* orthorhombic perovskite GdGaO3: r2SCAN bulk elastic modulus 196 GPa
* Na2FeO4 [Fd-3m]: r2SCAN+U bulk elastic modulus 62 GPa